Compound	Space group	System	Theory	Result	measured
C$_8$H$_6$CrSe$_4$	P$\bar{1}$, triclinic	-	DFT (LDA)	hole eff. mass (directional harmonic avg.) 2.091 m₀	-
SrMg$_2$Au$_2$In$_2$	R$\bar{3}$m, rhombohedral	-	DFT-r2SCAN	formation energy from the elements -0.49 eV/atom	-
SnSi$_3$O$_8$	C2, monoclinic	-	DFT-PBEsol	average electron effective mass 0.80 m₀	-
TlGeTe$_3$	P2$_1$/m, monoclinic	-	DFT-PBEsol	density of states N(E) averaged over approximately E$_F$ ± 0.2 eV 0.435 states/eV per atom	-
SnGeSi	P$\bar{3}$m1, trigonal	-	MS2	density of states N(E) averaged over approximately E$_F$ ± 0.2 eV 0.190 states/eV per atom	-
C$_9$H$_9$NO$_2$	P$\bar{1}$, triclinic	+2.4% biaxial strain in the (001) plane	HSE06+D3	largest N–ligand distance in the first coordination shell 1.024 angstrom; lattice strain Δd/d$_0$ of the (001) planes -1.989 %	-
beta-cristobalite silica	I$\bar{4}$2d, tetragonal	+2.4% biaxial strain in the (100) plane, other dimensions held	DFT-r2SCAN	average electron effective mass 0.56 m₀	SiO2 (amorphous): electron mass 0.5 m_e (film, tunnelling effective mass, thermally grown thin oxide, Fowler-Nordheim tunnelling)
Gd2Au2In	P4/mbm	-	DFT-r2SCAN	S-wave velocity of the polycrystalline material 1.786 km/s; elastic-constant Debye temperature T$_D$ 206.2 K	-